Task: estimate the r2SCAN result for MoPt2-type VPt2 [Immm].
Answer: largest local moment 1.10 μ_B, μ_0M_s 0.00 T, magnitude of the spin polarization at the Fermi level 0.0 % and energy of the lowest non-ferromagnetic order relative to the ferromagnetic state -49 meV per magnetic atom

Task: estimate the r2SCAN result for tetragonal UOsIrBe2 [P4/nmm].
Answer: largest local moment 1.79 μ_B, μ_0M_s 0.27 T, magnitude of the spin polarization at the Fermi level 46 % and energy of the lowest non-ferromagnetic order relative to the ferromagnetic state 34 meV per magnetic atom

Task: estimate the r2SCAN+rVV10 result for rhombohedral PbBi2Se4 [R-3m].
Answer: mass per unit volume 7.70 g/cc, signed distance to the hull of all other phases (positive above) 1 meV/atom and cohesive energy per atom 3.22 eV per atom

Q: What does DD-RSH-CAM with spin-orbit coupling give for rhombohedral Ca2AsI [R-3m]?
A: The calculated energy gap is 2.5 eV.

Task: estimate the PBE result for monoclinic KSbB2O6 [Cc].
Answer: E_form -2.0 eV per atom

Q: What does r2SCAN give for cubic SrNi2AcO6 [Fm-3m]?
A: The mass per unit volume is 7.75 g/cc, the signed distance to the hull of all other phases (positive above) is 67 meV/atom, the cohesive energy per atom is 5.31 eV per atom and the DOS at EF is 0.24 per eV per atom.

Task: estimate the r2SCAN+U result for K2CuMnF6 [Cmc21].
Answer: net magnetic moment μ 0.4 μB per atom

Q: What does PBE give for LiAu [F-43m]?
A: The E_form is -0.1 eV per atom.

Task: estimate the r2SCAN result for RuReO4 [P2/c].
Answer: E_form -1.4 eV per atom

Q: What does HSE06 give for orthorhombic MgPt3O6 [Cmmm]?
A: The calculated smallest valence-to-conduction band separation at the same k-point is 1.40 eV.

Task: estimate the HSE06 result for K2Na3Cd5O5F5 [P4mm].
Answer: calculated energy gap 1.4 eV

Task: estimate the r2SCAN result for triclinic CaMo2O7 [P-1].
Answer: calculated smallest valence-to-conduction band separation at the same k-point 4.04 eV